DFT results

Lu3Ru2Ge3 (space group Cmcm, #63), r2SCAN-relaxed structure, a < b < c by LAK => specific Sharvin conductance, (111) plane 0.289 ×10¹⁵ S/m²